Computed values

[RPBE at r²SCAN's lattice] wurtzite GaN (P63mc), Li on Ga's site next to Si on Ga's site, charge -1, Cs symmetry, local vibrational mode: the 2nd highest of 5 found about its light atoms, mainly a stretch of N-Si (remark: further local modes may be missing; may lie within the host's longitudinal optical band): harmonic vibrational frequency = 756 cm-1
[HSE06] Hf monovacancy in a freestanding 1T-phase HfSe₂ monolayer (remark: depends on the cell's size; not checked against measurements): ΔHf for q = 0 with hcp Hf as the reservoir = 6.58 eV, E^f(q = 0) at the Hf-rich limit = 6.58 eV, E^f(q = 0) at the Se-rich limit = 1.93 eV
[rev-vdW-DF2] acac(ads) + CH₃OH(ads) → Hacac(ads) + CH₃O(ads) on Ru(101̄5), Hacac: acetylacetone (enol), acac: acetylacetonate: TS O···H distance (bond cleavage) = 1.47 Å, dTS(O-H), forming bond = 1.08 Å, magnitude of the TS imaginary frequency with the slab atoms held fixed = 364 cm-1, net atomic Bader charges summed over the adsorbate in the transition state = -0.91 e, ZPE difference between transition state and initial state = -0.09 eV
[r²SCAN+rVV10] AlN (wurtzite), Zn content 8.33% and Ti content 8.33% of cation sites, film orientation (0001), -3% biaxial strain, Al₄₀Zn₄Ti₄N₄₈ simulation cell, one quasi-random structure: mean Al charge state from Bader partitioning, positive for electron loss = 2.50 e, mean Zn charge state from Bader partitioning, positive for electron loss = 1.10 e, mean Ti charge state from Bader partitioning, positive for electron loss = 2.03 e, mean N charge state from Bader partitioning, positive for electron loss = -2.35 e